* Li2AuSn (F-43m), on the lattice of Li2CuSn: DFT-PBEsol ⟨dNN⟩ 2.691 Å, mean bond length between the Au site and its 8 nearest neighbours 2.691 Å